Calculated properties

* YbMgF4 (No. 15): r²SCAN plasma energy ħω_p 0.85 eV, root-mean-square Fermi velocity 1.32 ×10⁵ m/s, resistivity–mean free path product (ρλ) 240 ×10⁻¹⁶ Ω m², lowest plasma frequency ω_p 0.84 eV, largest intraband plasma frequency 0.86 eV, resistivity–mean free path product along the best axis 229 ×10⁻¹⁶ Ω m²